Computed values

compound	space group	case	functional	remark	result
IrO2	P42/mnm	He trapped at a vacancy of O	r²SCAN+rVV10 on rescaled r²SCAN geometries	not checked against measurements	log10 of the vacancy concentration per host atom required to trap 50% of the He at 100 °C -2.3; log10 of the vacancy concentration per host atom required to trap 50% of the He at 400 °C -1.5; log10 of the vacancy concentration per host atom required to trap 50% of the He at 800 °C -1.1
alpha-alumina	R-3c	Zn–Si defect pair (ZnAl–SiAl), charge +1, C1 symmetry, atom: the defect's Si, with 6 O as neighbours	HSE06 at r²SCAN's lattice	-	highest local vibrational mode (LVM) frequency with only this atom allowed to move 562 1/cm
a-In–Ga–Zn–O with cation ratio In:Ga:Zn = 1:2:1	-	Zn atom (neighbours O at 1.85, 1.90 and 2.00 Å; nearest metal Zn at 2.82 Å; 2.08 Å from the defect) at an O vacancy (charge +2; the missing O was bonded to 2 Ga and 1 Zn; nearest metals Zn at 2.1 Å, Ga at 2.3 Å, Ga at 2.9 Å, Ga at 3.0 Å and Zn at 3.7 Å)	LAK ΔSCF on r²SCAN geometries	not checked against measurements; a learned potential made the glass; without the cell's charged background, about 0.2 eV higher per unit of positive charge	Zn 2p core-level shift (CLS) from the mean Zn binding energy in the pristine film 0.79 eV
aqueous cleavage of the Si-O bond of Si(OH)3-OB(OH)2 (a cluster model of borosilicate glass) by OH⁻ with N(CH3)4⁺	-	3 further explicit waters, etchant at 1 mol/L, its parts already together, associative path	r²SCAN-D4/SMD//B3LYP-D4	this method missed its lab check; the change with temperature is unreliable	log10 of the Eyring rate constant per bond (s⁻¹) at 80 °C and 1 M preassociated etchant 4.7
substitutional W on the Hf site near the interface of amorphous HfO2 on monolayer WSe2	-	3.4 Å into the amorphous HfO2 from interface 1, at a site bonded to 6 O, Fermi level at the VBM of monolayer WSe2, against bcc W and hcp Hf	HSE06+D3(BJ)	one site in one model; a hybrid's energy for a metal is a doubtful reference; not checked against measurements	ΔHf (q = +2) 4.28 eV; ΔHf (q = +1) 4.88 eV; ΔHf (q = 0) 6.14 eV; ΔHf (q = -1) 8.18 eV; ΔHf (q = -2) 10.79 eV
dititanium nitride	P4_2/mnm	Pd at the Ti position (PdTi)	RPBE on r²SCAN geometries	not checked against measurements	heat of solution of palladium (references: bulk Pd and bulk Ti) 2.62 eV
gallium phosphide	P6_3mc	decohesion between adjacent (10-10) planes, wurtzite structure, cut between atomic planes 2.22 Å apart, with Ga and P outermost on both sides	r2SCAN	-	rigid decohesion energy at an opening of 1.05 Å 1.580 J/m2; rigid decohesion energy at an opening of 1.4 Å 1.975 J/m2; rigid decohesion energy at an opening of 1.9 Å 2.284 J/m2; rigid decohesion energy at an opening of 2.6 Å 2.444 J/m2; rigid decohesion energy at an opening of 3.6 Å 2.509 J/m2; energy per unit area to pull the two halves far apart without relaxation 2.535 J/m2
an N vacancy with added O near the interface of Si3N4 on Si(001)	-	0.3 Å into the amorphous Si3N4 from interface 1	HSE06	one site in one model; the defect moves or rebonds away from this site	net spin magnetic moment in charge state 0 1 Bohr magnetons; closest-neighbor bond length of the O atom, to Si, charge state 0 1.587 Å; IAO charge of the O atom, charge state 0 -0.90 e; largest Hirshfeld atomic magnetic moment, on Si, in charge state 0 0.24 Bohr magnetons
the gas-phase abstraction SiBr4 + GeH3 → SiBr3 + GeH3Br	-	-	CCSD(T)//ωB97X-D3(BJ)	-	enthalpy of reaction at 298 K 21.5 kJ/mol
Pt(111)/w-AlN(0001)/Pt(111) capacitor in short circuit	-	8 cation planes thick, fcc Pt strained to fit the film, single domain, with 1/3 O added for each outermost cation at its top interface, at the top electrode	RPBE on r²SCAN+rVV10 geometries	the same calculation in r2SCAN+rVV10 missed its lab check; an electrode reconstructed; an interface reacted; includes any change in the interface's bonding	change in electron Schottky barrier height on polarization reversal (P away from minus toward the electrode) 1.08 eV
a-In–Ga–Zn–O with cation ratio In:Ga:Zn = 3:2:1	-	12 Zn atoms, defect-free, quenched sample 5	LAK on r²SCAN geometries	such values missed their lab check; a learned potential made the glass	average magnitude of the ⁶⁷Zn quadrupole coupling constant C_Q over all Zn atoms 20.5 MHz; ⟨abs(C_Q)⟩ of ⁶⁷Zn over the 6 sites with 4 Zn–O bonds each 22.7 MHz; ⟨abs(C_Q)⟩ of ⁶⁷Zn over the 5 sites with 5 Zn–O bonds each 17.8 MHz
the reaction NiCp(NO)* → Ni(NO)* + (Cp)* on Al/Ni-terminated NiAl(110) precovered with 6.4 CH3 per nm²	-	0.94 nm² cell	harmonic transition-state theory on RPBE//rev-vdW-DF2	a lower path may have been missed; only an estimate, as no saddle converged; may be too fast, as any rise to the separated fragments isn't counted	log10 of the reactive uptake coefficient at 300 °C, excluding site blocking by the layer -22.7
the reaction Cu(Me-amd)* → Cu* + Me-amd* on Al-terminated θ-CuAl2(001) precovered with 15.7 Al per nm²	-	1.46 nm² cell, Me-amd: N,N'-dimethylacetamidinate	harmonic transition-state theory on rev-vdW-DF2	this method missed its lab check on clean surfaces' barriers; may be too fast, as any rise to the separated fragments isn't counted	log10 of the reactive sticking probability at 300 °C 0.0
α-quartz silica	P3_221	F–Ge defect pair (F(i)–Ge(Si)), in its lowest form at each charge	DD-r²SCAN	not checked against measurements	(0/−1) defect level above the top of the valence band 3.48 eV; pressure derivative of the (0/-1) level position above the valence-band maximum 51 meV/GPa; pressure coefficient of EC − ε(0/-1) 78 meV/GPa
pristine tungsten (110) substrate	-	surface W atom (bonded to H and 10 W, and to C of the adsorbate; level with the adsorbate-free surface's top heavy atom) beside intact adsorbed Pt(MeCp)Me3, coverage 0.88 per nm²	r²SCAN ΔSCF on r²SCAN+rVV10 geometries	its lab check passed, but had no case like this; partly dissociated, with a bond stretched by over 18%; at best metastable, as a reacted form is lower	W 4f7/2 binding energy (referenced to the Fermi level, calibrated to one measured line) 31.17 eV; tungsten 4f7/2 core-electron binding energy shift (ΔCEBE) from the same level in the substrate -0.22 eV; W 4f7/2 initial-state shift vs. the substrate line -0.09 eV; final-state contribution to the W 4f7/2 core-level shift relative to the substrate peak -0.13 eV
β-Si3N4(0001) slab terminated by 6.0 NH2 and 6.0 NH per square nanometer of surface	-	C atom (in a molecule with no bond to the surface; bonded to 4 C; one of 2 alike) of intact adsorbed 2,2,6,6-tetramethyl-3,5-heptanedione (enol), coverage 0.67 per nm²	r²SCAN ΔSCF on r²SCAN+rVV10 geometries	its lab check passed, but had no case like this	C 1s BE (vs. E_vac of the adsorbate-free surface, one-point calibration to experiment) 289.94 eV
zinc-blende Si0.5Ge0.5	F-43m	Sb–P defect pair (SbSi–PGe), an ordered alloy, charge +1, spin 1/2, about C3v symmetry, nucleus: Sb with 3 Ge at 2.61 Å and 1 P at 2.76 Å, part of the defect, 2.76 Å from the atom with the most spin	HSE06	-	f component of the site's PAW-sphere spin magnetisation 0.001 electrons
polar orthorhombic (Pca21) HfO2 with Sn on 6.25% of the cation sites	-	(001) film at -2% biaxial strain, one quasi-random Hf30Sn2O64 cell, uniform polarization reversal with the polar and spacer layers swapping roles	PBEsol	the same calculation in r2SCAN+rVV10 missed its lab check; real films switch at far lower fields	intrinsic coercive field for forward switching, from the steepest slope of the energy path 19.5 MV/cm; intrinsic switching field from the maximum slope of the energy path, backward 19.5 MV/cm
amorphous Ga-Zn mixed oxide with a molar Ga-to-Zn ratio of 1:1	-	Zn atom (neighbours O at 1.92, 1.98, 2.05 and 2.17 Å; nearest metal Ga at 2.82 Å; 2.34 Å from the defect) at an O vacancy with one H 2.5 Å away (charge 0; as H on metal; the missing O was bonded to 1 Ga and 2 Zn; the metals nearest to the vacant site are Ga at 1.6 Å, Zn at 1.7 Å, Zn at 2.3 Å, Ga at 3.2 Å and Ga at 3.4 Å)	LAK on r²SCAN geometries	not checked against measurements; a learned potential made the glass; the isotropic part lacks core polarization; this form is never the stable one in HSE06	A_iso(⁶⁷Zn) -5.0 MHz; principal ⁶⁷Zn hyperfine coupling constant of smallest magnitude -3.6 MHz; principal ⁶⁷Zn HFCC (middle in magnitude) -5.7 MHz; ⁶⁷Zn hyperfine principal value (largest in magnitude) -5.9 MHz
volume diffusion of Li in fcc Rh	-	-	RPBE	the same calculation in r2SCAN missed its lab check	activation enthalpy of diffusion, including any defect formation enthalpy 3.23 eV
a-In–Ga–Zn–O with cation ratio In:Ga:Zn = 5:1:6	-	metal with the most spin at an O vacancy holding one H (charge 0; with one electron trapped on metals)	r2SCAN	not checked against measurements; a learned potential made the glass; this method's Ga and In couplings were 30 to 70% too small in two measured radicals; the isotropic part lacks core polarization; such forms are almost never the stable ones; most sites may ionize in a larger cell; some sites aren't minima in HSE06; some sites have a separate and much higher structure than the next lower charge's	isotropic part of the ¹¹⁵In hyperfine tensor, mean over 9 sites where that is In 3752 MHz; ¹¹⁵In isotropic hyperfine constant A_iso (lowest of the 9 sites at which that atom is In) 1744 MHz; highest ¹¹⁵In Fermi contact hyperfine coupling over 9 sites where the metal in question is In 7193 MHz; 1σ spread of ¹¹⁵In A_iso over 9 sites where that metal is In 1711 MHz; Fermi contact term for ¹¹⁵In, mean over the 3 sites bonded to 3 O 3569 MHz; Fermi contact term for ¹¹⁵In, mean over the 4 sites bonded to 4 O 2690 MHz
anatase titanium dioxide	-	N at the O position (NO), net spin 1 μB at charge +2 and 0 μB at charge +1, in a metastable form at charge +1	HSE06	one charge is never the lowest (negative U); it has rearranged away from the named sites; a lower electronic state was found; one vibration describes it poorly; such values missed their lab check	SHR in charge state +2, from the geometry of charge state +1 53; effective phonon energy at charge +2, +2/+1 configuration coordinate 22 meV; SHR in charge state +1, from the geometry of charge state +2 31; effective phonon energy at charge +1, +2/+1 configuration coordinate 36 meV
F-terminated m-HfO2(-111) (18.3 F nm⁻²)	-	C atom (bonded to 3 H and C; C-C 1.52 Å) of intact adsorbed Hf(NEtMe)4, coverage 0.76 per nm²	PBEsol ΔSCF on r²SCAN+rVV10 geometries	its lab check passed, but had no case like this; the surface is metastable, as it has a lower form; a bond of the surface opens	C 1s BE (vs. E_vac of the adsorbate-free surface, one-point calibration to experiment) 291.68 eV
the aqueous cleavage of the Si-N bond of Si(CH3)(NH2)2-NHSiH3 (a cluster model of SiCN) by H3PO4 with H3O⁺	-	3 further explicit waters, etchant at 1 mol/L, its parts already together, associative path	ωB97M-V/SMD//B3LYP-D4	this method missed its lab check	electronic energy of the post-reaction complex with respect to the separated reactants -162.6 kJ/mol
gaseous FeI3	-	name: iron triiodide	binary-encounter-Bethe (BEB) theory on G0W0 levels//ωB97X-D3(BJ)	not checked against measurements	peak total electron-impact ionisation cross-section 19.4 Å²; electron kinetic energy at the ionisation cross-section peak (E_peak) 58 eV
a Si vacancy near the interface of pseudomorphic Si0.5Ge0.5 on Si(001)	-	4.8 Å into the Si from interface 1, at a site bonded to 4 Si	r2SCAN	one site in one model; a nearby site is lower; a lower state of another sort isn't counted; the same calculation in HSE06 missed its lab check	U_eff (q = +1) 0.09 eV
rhombohedral perovskite lanthanum aluminate	-	H–Sr defect pair (H(i)–Sr(La)), in its lowest form at each charge	HSEsol	rough, as the host's stress is far from linear; the pair may not be bound; not checked against measurements	P_min (q = -2, EF at VBM), lowest principal value of the elastic dipole tensor Pij (P > 0 for expansion) -3.1 eV; elastic dipole tensor, middle principal component, q = -2, EF at VBM, positive if the defect expands the lattice 13.4 eV; elastic dipole tensor, max. principal value (q = -2, EF at VBM, > 0 for expansion) 16.4 eV
PtAl2	Fm-3m	Ar migration by the interstitial mechanism, at rest Ar takes a site of Pt and pushes that atom out	RPBE on rescaled r²SCAN geometries	not checked against measurements; the lowest interstitial has a host atom off its site, which may take a high barrier to reach; in the undisturbed crystal it would dissolve less, bind to vacancies much more strongly and perhaps move faster; the saddle has a very soft mode, so its vibrations are rough; reaching this path from the most stable site may cost more	energy barrier to diffusion in 3D with zero-point vibrational energy from r2SCAN 1.51 eV
In2Te3 (monolayer, structure type α-In2Se3)	-	relaxed from a polar start, fourfold metal below and sixfold above	r²SCAN+rVV10	not checked against measurements	distance between the top and bottom atomic planes 7.35 Å; Δz of the middle anion above the metals' average 0.460 Å; out-of-plane 2D polarization (positive upward) -8.9 pC/m; electrostatic potential jump across the slab, top minus bottom vacuum -1.005 V
amorphous In2O3	-	In atom (bonded to 6 O; 2.63 Å from the defect) at interstitial H (charge +1; as a hydroxyl; nearest metals In at 2.6 Å, In at 2.6 Å, In at 2.6 Å, In at 2.7 Å and In at 2.8 Å)	LAK on r²SCAN geometries	such values missed their lab check, which had only other elements; a learned potential made the glass	C_Q (e²qQ/h) of ¹¹⁵In -139 MHz
disilicon dinitride oxide	Cmc2_1	Mn at the Si position (MnSi), net spin 3 μB at charge 0 and 4 μB at charge -1	r2SCAN	such energies were too low in their lab check	vertical PL energy, conduction band electron captured by the defect at q = 0 2.74 eV; E_opt (vertical), electron photoionization to the conduction band from charge -1 4.52 eV; vertical emission energy for radiative capture of a hole by the defect in charge state -1 1.10 eV; Franck-Condon photoionization energy for hole release from charge 0 2.89 eV
clean Ge(100)-p(2×2) with buckled dimers	-	band of the C-H stretch of CH2 bonded to C and N (the lower in wavenumber of 2 such; one mode per cell) at the reacting site after the step Hf(NEtMe)4 → Hf(NEtMe)3* + NEtMe*, 1.3 nm² cell	rev-vdW-DF2	not checked against measurements; the product may have lower forms	absolute IR intensity A per cell (E-field perpendicular to the surface) 15 km/mol